{"formula": "orthorhombic ordered Ta0.5Nb0.5P", "sg": "Imm2, no. 44", "xc": "PET-OMAD-S (machine-learned potential)", "energy relative to the Pmm2 order with 25% unlike pairs [meV/atom]": -1.517}